{"compound": "trigonal YPdTl", "space_group": "P31m", "system": "neutral Pd on the Tl site, 27-atom cell", "method": "PBEsol", "DOS near EF (about ±0.4 eV) [states/eV per atom]": 0.621}
{"compound": "monoclinic Ba2Ir3O8", "space_group": "C2/m", "system": "neutral Ir self-interstitial, 26-atom cell", "method": "EV93", "remark": "doubtful: the average over energy may be far from the value at the Fermi level itself, and can even change the other way", "DOS near EF (about ±0.4 eV) [states/eV per atom]": 0.434}
{"compound": "epsilon-titanium monoxide", "system": "Ag substitutional on Ti (3-fold site), 1 in 18", "method": "r2SCAN+SOC", "DOS near EF (about ±0.4 eV) [states/eV per atom]": 0.265}
{"compound": "cubic V6SnGe", "space_group": "Pm-3", "system": "Sb substitutional on Sn, 1 in 4", "method": "rVV10", "DOS near EF (about ±0.4 eV) [states/eV per atom]": 1.303}
{"compound": "MgScPdNi", "space_group": "F-43m", "system": "neutral Pd-on-Sc antisite, 32-atom cell", "method": "LDA", "DOS near EF (about ±0.4 eV) [states/eV per atom]": 0.581}
{"compound": "trigonal AgZnGa", "space_group": "P3m1", "method": "LDA", "DOS near EF (about ±0.4 eV) [states/eV per atom]": 0.331}
{"compound": "orthorhombic Sc5Si2Te", "space_group": "Fmmm", "system": "neutral Si on the Te site, 32-atom cell", "method": "SCAN", "DOS near EF (about ±0.4 eV) [states/eV per atom]": 1.131}
{"compound": "trigonal V3Mo5N8", "space_group": "P-3m1", "system": "Cl substitutional on N (next to 3 Mo and 3 V), 1 in 16", "method": "HSE06", "DOS near EF (about ±0.4 eV) [states/eV per atom]": 0.298}
{"compound": "hexagonal CaLa2Ag3Au3", "space_group": "P-62m", "method": "r2SCAN", "DOS near EF (about ±0.4 eV) [states/eV per atom]": 0.614, "energy of mixing ΔE_mix (reference states: CaLa2Ag6 and CaLa2Au6, both in space group P6/mmm) [meV/atom]": -28.38}
{"compound": "monoclinic MgGa5", "space_group": "C2/m", "system": "neutral Mg-site vacancy, 36-atom cell", "method": "HSE06", "DOS near EF (about ±0.4 eV) [states/eV per atom]": 0.323}
{"compound": "hexagonal Sr2AgPdNi7Au", "space_group": "P-6m2", "method": "PBEsol+SOC", "DOS near EF (about ±0.4 eV) [states/eV per atom]": 1.215, "maximum spin magnetic moment on a single atom [μ_B]": 0.472, "largest magnitude of the atomic orbital moment μL [μ_B]": 0.052}
{"compound": "orthorhombic CrO2 (chromium dioxide)", "space_group": "Pnma", "system": "S substitutional on O (site 2 of 2), 12.5% S", "method": "r2SCAN", "DOS near EF (about ±0.4 eV) [states/eV per atom]": 0.343, "spin polarisation near the Fermi level [%]": 90.58, "maximum spin magnetic moment on a single atom [μ_B]": 2.415}
{"compound": "La3Pt4", "space_group": "R-3", "method": "r2SCAN-L", "DOS near EF (about ±0.4 eV) [states/eV per atom]": 0.511}
{"compound": "rhombohedral AsP3", "space_group": "R3m", "method": "HSE06+D3(BJ)", "DOS near EF (about ±0.4 eV) [states/eV per atom]": 0.111}
{"compound": "hexagonal Nb4GaC2P", "space_group": "P-6m2", "method": "rev-vdW-DF2", "DOS near EF (about ±0.4 eV) [states/eV per atom]": 0.385}
{"compound": "tetragonal Cu3SiTe4", "space_group": "I-42m", "method": "EV93", "DOS near EF (about ±0.4 eV) [states/eV per atom]": 0.461}
{"compound": "Hf3S4Te2", "space_group": "P3m1", "system": "neutral Hf vacancy (site 1 of 3), 36-atom cell", "method": "rev-vdW-DF2", "remark": "doubtful: the cell, or its vacuum, may be too small for this result", "DOS near EF (about ±0.4 eV) [states/eV per atom]": 0.203}
{"compound": "Ti3C2Si", "space_group": "P63/mmc", "system": "Nb substituting for Si, 1 in 8", "method": "r2SCAN+D3(BJ)", "DOS near EF (about ±0.4 eV) [states/eV per atom]": 0.340}
{"compound": "tetragonal YScAgCu", "space_group": "P4mm", "system": "neutral Ag on the Y site, 32-atom cell", "method": "r2SCAN+SOC", "DOS near EF (about ±0.4 eV) [states/eV per atom]": 0.700}
{"compound": "Ag3Cu4", "space_group": "R3", "system": "Fe substituting for Cu (site 1 of 2), 1 in 16", "method": "r2SCAN", "DOS near EF (about ±0.4 eV) [states/eV per atom]": 0.318, "spin polarisation near the Fermi level [%]": -13.33, "total magnetic moment per cell [μ_B]": 3.156, "maximum spin magnetic moment on a single atom [μ_B]": 3.180}
{"compound": "CeCd3", "space_group": "I4/mmm", "method": "r2SCAN", "DOS near EF (about ±0.4 eV) [states/eV per atom]": 0.648, "spin polarisation near the Fermi level [%]": 44.62, "maximum spin magnetic moment on a single atom [μ_B]": 0.985}
{"compound": "trigonal TaMoS3Se", "space_group": "P3m1", "system": "neutral Mo on the S site (site 3 of 6), 36-atom cell", "method": "rev-vdW-DF2", "DOS near EF (about ±0.4 eV) [states/eV per atom]": 0.416}
{"compound": "tetragonal Ca2RhN2", "space_group": "I4/mmm", "system": "neutral Ca-site vacancy, 25-atom cell", "method": "PBEsol", "DOS near EF (about ±0.4 eV) [states/eV per atom]": 0.663}
{"compound": "tetragonal YRu4P2", "space_group": "P42/mnm", "method": "r2SCAN-L", "DOS near EF (about ±0.4 eV) [states/eV per atom]": 0.768}
{"compound": "trigonal Mo3VSe7Te", "space_group": "P3m1", "system": "Sb substitutional on Se (site 7 of 7), 14.3% Sb", "method": "mBEEF", "DOS near EF (about ±0.4 eV) [states/eV per atom]": 0.355, "spin polarisation near the Fermi level [%]": 5.60, "total magnetic moment per cell [μ_B]": 1.534, "maximum spin magnetic moment on a single atom [μ_B]": 1.419}
{"compound": "SrScSb", "space_group": "I4/mmm", "system": "Hf substituting for Sc, 1 in 10", "method": "HSE06", "DOS near EF (about ±0.4 eV) [states/eV per atom]": 0.762}
{"compound": "monoclinic SrPtPd2As", "space_group": "C2/m", "method": "OFR2", "DOS near EF (about ±0.4 eV) [states/eV per atom]": 0.465}
{"compound": "Sr6Ga5N", "space_group": "R-3c", "system": "In substituting for Ga (3-fold site), 1 in 10", "method": "vdW-DF2", "DOS near EF (about ±0.4 eV) [states/eV per atom]": 0.431}
{"compound": "Cr23C6", "space_group": "Fm-3m", "system": "Ga substituting for Cr (4-fold site), 1 in 23", "method": "rev-vdW-DF2", "DOS near EF (about ±0.4 eV) [states/eV per atom]": 0.923}
{"compound": "monoclinic BaCaLa2Rh", "space_group": "P2/m", "method": "r2SCAN", "DOS near EF (about ±0.4 eV) [states/eV per atom]": 0.967}
{"compound": "beta1-Cu3Al", "space_group": "Fm-3m", "system": "Si substitutional on Al, 1 in 8", "method": "HSE06", "DOS near EF (about ±0.4 eV) [states/eV per atom]": 0.229}
{"compound": "rhombohedral FeCo5", "space_group": "R32", "method": "PBEsol", "DOS near EF (about ±0.4 eV) [states/eV per atom]": 1.240, "spin polarisation near the Fermi level [%]": -25.64, "maximum spin magnetic moment on a single atom [μ_B]": 2.411}